Within scalar-relativistic r²SCAN, a single gas-phase pair of neutral N and Sn atoms (spin-polarized (unrestricted), lowest state found) is found to have a net unpaired electron count at an internuclear distance of 1 Å of 1, a net unpaired electron count at an internuclear distance of 1.1 Å of 1, a net unpaired electron count at an internuclear distance of 1.2 Å of 1, a net unpaired electron count at an internuclear distance of 1.3 Å of 1, a net unpaired electron count at an internuclear distance of 1.4 Å of 1 and a net unpaired electron count at an internuclear distance of 1.5 Å of 1.

The reaction CH3(g) + H* → CH4(g) (abstraction by a radical) at a surface C atom on H-covered diamond(111) (A = 0.88 nm² per surface cell) was studied in transition-state theory on r²SCAN+rVV10 (remark: this method missed its lab check on barriers), where its log10 of the number of barrier crossings per second per free site from the gas at 1 Torr, 700 °C equals 2.6, its log10 of the number of barrier crossings per second per free site from the gas at 1 Torr, 900 °C equals 2.9 and its log10 of the number of barrier crossings per second per free site from the gas at 1 Torr, 1100 °C equals 3.1.

the splitting of surface-bound C6H6 into surface-bound cyclo[CCHCHCHCHCH] and one H adatom on the (111) face of iridium was studied in rev-vdW-DF2 (remark: this method missed its lab check), where its forward barrier Ea,fwd, referenced to the adsorbed reactant equals 1.20 eV and its TS energy vs. gas-phase reactant equals -1.09 eV.

gaseous CoCp(CO) (name: carbonyl(cyclopentadienyl)cobalt) was studied in r²SCAN-D4//ωB97X-D3(BJ), where its vertical ionisation energy (VIE) equals 7.57 eV.

The recoil ejection of Br from the surface of initially bare Si(100), with buckled dimers (p(2×2)), then modified (added HBr: 0.8 per nm²) (kick along the outward normal to the Br atom, which has 1 Br-Si bond to the surface and is outermost, 1.18 nm² cell at 0 K, one trajectory after a recoil of 4.988 eV) was studied in r²SCAN molecular dynamics, where its elevation of Br relative to its starting height at an elapsed time of 16.19 fs equals 0.54 Å, its elevation of Br relative to its starting height at an elapsed time of 33.79 fs equals 1.06 Å, its elevation of Br relative to its starting height at an elapsed time of 53.59 fs equals 1.55 Å, its elevation of Br relative to its starting height at an elapsed time of 77.79 fs equals 2.03 Å, its elevation of Br relative to its starting height at an elapsed time of 106.39 fs equals 2.50 Å and its elevation of Br relative to its starting height at an elapsed time of 141.59 fs equals 3.00 Å.

the dissociation of an isolated FeH(CO)3 molecule into Fe(CO)3 and H⁻ upon capture of a free electron was studied in B2GP-PLYP-D3(BJ)//ωB97X-D3(BJ) (remark: not checked against measurements; spin-contaminated), where its thermochemical reaction threshold ΔE(0 K) equals 2.24 eV.

Within scalar-relativistic CCSD(T), a single gas-phase pair of neutral La and Os atoms (b = 0 trajectory on the lowest electronic state found, as a function of relative translational energy) (remark: not checked against measurements; lacks spin-orbit coupling, which matters here) is found to have a distance of closest approach at 1 eV of 1.760 Å, a distance of closest approach at 3 eV of 1.716 Å, a distance of closest approach at 10 eV of 1.616 Å, a distance of closest approach at 30 eV of 1.459 Å, a distance of closest approach at 100 eV of 1.236 Å and a distance of closest approach at 300 eV of 1.013 Å.

The reaction [C2H3O2]* + HfCpCl3 → Cl* + [C2H3O2]Hf(C5H5)Cl2 (HfCpCl3 = trichloro(cyclopentadienyl)hafnium) at a full inhibitor layer of acetic acid (bound by AcOH + OH* → C2H3O2* + H2O; 3.4 per nm²) on a-SiO2 with an OH site density of 4.1 sites/nm² (cell footprint 1.45 nm², gas pressure set to 10 Pa) was studied in transition-state theory on r²SCAN+rVV10 (remark: not checked against measurements; an unconfirmed saddle; one patch of a glass that a learned potential made; the slab has a lower form; with estimated vibrations), where its log10(net TOF / s⁻¹) at 150 °C, without competing reactions equals -5.3, its log10(net TOF / s⁻¹) at 250 °C, without competing reactions equals -4.8 and its log10(net TOF / s⁻¹) at 350 °C, without competing reactions equals -4.4.

The Ni_i defect in zincite (ZnO) was studied in DFT-HSE06 (remark: a lower state may be missing; less sure for a partly filled d or f shell; the host's gap may be too narrow; this method missed its lab check), where its double donor level (+2/+1) above Ev equals 2.30 eV and its double donor level (+2/+1) below Ec equals 0.24 eV.

Within rev-vdW-DF2, the reaction CH3NC(CH3)NCH2O* + O* → CH3NC(CH3)NCHO* + OH* on Cu(111) (remark: not checked against measurements) is found to have an energy change of the surface reaction, each species adsorbed on its own of -0.91 eV.

SiCl2SiCl3 adsorbate on IrSi(011) with Si termination, indexed with axes b < a < c was studied in rev-vdW-DF2 (remark: some starts fell apart, so it may be short-lived), where its adsorbate net charge from Bader charge analysis equals -0.03 e, its adsorption-induced work function shift Δφ for a surface area of 1.57 nm² per adsorbate equals 0.07 eV and its wavenumber of the stiffest harmonic adsorbate mode equals 554 cm-1.

Within RPBE//rev-vdW-DF2, Ta(C2H5)Br4(ads) → TaBr4(ads) + C2H5(ads) on Al3Ta(110) with Al termination (remark: this method puts whole depositions too far uphill) is found to have an energy change of the surface reaction, each species adsorbed on its own of -1.08 eV.

Ga on Cd's site at the I2 stacking fault on (0001) in CdS (P63mc) (charge +1) was studied in DFT-r2SCAN, where its Bader charge of Ga at the site nearest the fault plane equals 1.34 e, its shortest interatomic distance from Ga at the site adjacent to the fault plane (closest site) equals 2.319 Å, its Bader charge on Ga in the bulk-like region far from the fault equals 1.35 e and its nearest-neighbor distance of Ga far from the fault equals 2.319 Å.

Within r²SCAN+rVV10, polar orthorhombic (space group No. 29) Hf0.5Zr0.5O2 co-substituted with La (12.5% of cation sites) and Si (6.25% of cation sites) plus compensating O-site vacancies (3.12% of O sites) (σ = 0, single SQS configuration, Hf13Zr13La4Si2O62) is found to have an εr^S (static, mean) of 25.1, a static dielectric constant along the long a axis at fixed strain of 24.6, a strain-clamped static dielectric constant εbb of 24.0 and a clamped static relative permittivity along the polar axis c of 26.7.

Within r²SCAN+rVV10 on rescaled PBEsol geometries, the (112) surface of CoSi2 (fluorite structure, unreconstructed, terrace ending in a whole Si-Co-Si layer, vicinal to (111), lowest-energy edge termination in PBEsol at midway chemical potentials, whose least coordinated atom is Si with 5 neighbours, with 1 more Si atom per period than the crystal and its terraces would have) (remark: not checked against measurements) is found to have a work function φ of 4.92 eV.

Within harmonic transition-state theory on RPBE//rev-vdW-DF2, SiH4* + F* → SiH3* + HF* on Mo(110) (7.1 F/nm² precoverage) (in-plane cell area 1.12 nm²) (remark: the layer rearranges into a higher form than its reference, and a lower one may exist; an adsorbed state may be short-lived; only an estimate, as no saddle converged) is found to have a log10(k_rev/s⁻¹) at 300 °C, per site at unit coverages of 9.4.

Within HSE06 on r²SCAN geometries, an O atom (bonded to 3 Ga; 2.41 Å from the defect) at an O vacancy holding one H (charge +1; as H on metal; the missing O was bonded to 3 Ga; nearest metals Ga at 1.8 Å, Ga at 2.2 Å, Ga at 2.3 Å, Ga at 2.8 Å and Ga at 3.4 Å) in amorphous In-Ga-O with In:Ga = 1:5 (remark: such values missed their lab check; a learned potential made the glass) is found to have an oxygen-17 quadrupolar coupling C_Q of 5.91 MHz.

Within LAK, tetragonal ZrPd2 (I4/mmm, tetragonal) (geometry optimized at the r²SCAN level) (remark: the lattice has imaginary phonons at 295 K in one or more functionals) is found to have an areal ballistic conductance for transport normal to the (001) plane of 0.425 ×10¹⁵ S/m², an areal ballistic conductance for transport normal to the (100) plane of 0.621 ×10¹⁵ S/m², an areal ballistic conductance for transport normal to the (110) plane of 0.617 ×10¹⁵ S/m², an areal ballistic conductance for transport normal to the (101) plane of 0.592 ×10¹⁵ S/m² and an areal ballistic conductance for transport normal to the (111) plane of 0.604 ×10¹⁵ S/m².

the gas-phase ion-pair formation e⁻ + HfCp(OMe)3 → HfCp(OMe)2⁺ + OCH3⁻ + e⁻ was studied in PBE0-D3(BJ)//ωB97X-D3(BJ) (remark: not checked against measurements), where its thermochemical reaction threshold ΔE(0 K) equals 8.92 eV.

Within r²SCAN+rVV10 with PBEsol's Born charges and ε∞, a rutile TiO2 supercell (8 formula units) with 1 Ge substituting for Ti (coherent (101) epitaxy on MoO2, film symmetry P1, undistorted rutile basis, one domain at 0 K with the strain frozen) (remark: this method missed its lab check; the cell is polar, so this may be a frozen ferroelectric's response; undoped rutile TiO2 comes out much too soft) is found to have a smallest principal value of the zero-frequency dielectric tensor of 59.3, a middle principal value of the diagonalised static permittivity tensor of 99.0 and a static relative permittivity εr (maximum principal value) of 145.

Within r²SCAN on HSE06 geometries, interstitial H next to interstitial H in 4H-SiC (P63mc) (4H polytype, charge -1, spin 1/2, about C1 symmetry, nucleus: Si with 4 C at 1.88 to 1.89 Å, 3.95 Å from the atom with the most spin) (remark: this charge is never the stable one; the isotropic part lacks core polarization) is found to have a Si-29 contact hyperfine constant of -29.7 MHz and an axial spin-dipolar term b of the ²⁹Si A-tensor (A∥ = a_iso + 2b) of -3.61 MHz.

The Va_O–H_i center in sinoite (Si2N2O) (charge -1, C1 symmetry, local vibrational mode: the highest of 2, mainly a stretch of Si-H) was studied in DFT-r2SCAN, where its proportion of the vibrational mode's kinetic energy localised on the hydrogen of the defect equals 0.97 and its kinetic energy fraction of the mode localized on a Si neighbor at 1.55 Å from the defect H equals 0.02.

Within PBEsol + Boltzmann transport with a constant relaxation time, monoclinic IrBi2 (P2_1/c, monoclinic) (r2SCAN cell and atomic positions, with c > a > b) (remark: the same calculation in r2SCAN missed its lab check on Hall coefficients for a constant mean free path; without dispersion, so weakly bound layers or chains may lie too far apart; so anisotropic that a polycrystal's value can lie far from the mean) is found to have an ordinary RH at 295 K (low-field limit, directional average, negative if electron-like) of 14.5 ×10⁻¹⁰ m³/C.

the gas-phase dissociative electron attachment e⁻ + MePO3H2 → PO(OH)2 + CH3⁻ (parent molecule: methylphosphonic acid) was studied in ωB97M-V//ωB97X-D3(BJ) (remark: not checked against measurements), where its thermochemical reaction threshold ΔE(0 K) equals 3.96 eV.